Computed values

* Ni substituting for Si at the metastable form of the coincidence interface of Si-terminated NiSi2(111) with N-terminated TiN(111), antisite areal density 1/0.88 nm⁻², 7:12 coincidence-site supercell, twisted by 10.9°, with -2.8% and -2.8% strain on TiN: r2SCAN (remark: not checked against measurements; an idealized interface, with no sites tried inside the TiN; the clean interface may be only metastable; the conductor would break within itself first; the fracture surfaces are metastable) E_seg^FS, antisite from bulk NiSi2 to the NiSi2 fracture surface (negative = binding) 0.33 eV